Calculated properties

Within r2SCAN, Mo_Al at the Σ5 (310)[001] STGB of CsCl-type RhAl (optimal segregation site, A = 0.84 nm² per solute atom) is found to have a shortest Mo-Rh distance from the solute of 2.69 Å, a shortest Mo-Al distance from the solute of 2.81 Å, a Hirshfeld magnetic moment of the Mo solute of 0.00 μB and a Voronoi volume of the Mo solute of 15.8 Å³.